orthorhombic Cs₃Mg₂ZnBi₃ (space group Pmmn) was studied in r2SCAN+rVV10, where its V/N equals 36.4 Å3/atom.
Within DFT-r2SCAN, orthorhombic CsNaFe₂O₄ (space group Pma2) is found to have a V/N of 17.0 Å3/atom.